DFT results

Calculations on CsCdAs (No. 129) with PET-OMAD-S (machine-learned potential) (remark: without LO-TO splitting) yield a top zone-centre optical mode of 162 1/cm.
With PET-MAD-S 1.6 (machine-learned potential), we obtain for Mg6InBi5 (No. 2) (remark: without LO-TO splitting) a top zone-centre optical mode of 236 1/cm.
Calculations on Sc3HfC2Sb2 (No. 156) with PET-OMat-S (machine-learned potential) (remark: without LO-TO splitting) yield a top zone-centre optical mode of 519 1/cm.
Calculations on Sc3As2S (No. 164) with PET-MAD-S 1.6 (machine-learned potential) (remark: without LO-TO splitting) yield a top zone-centre optical mode of 285 1/cm.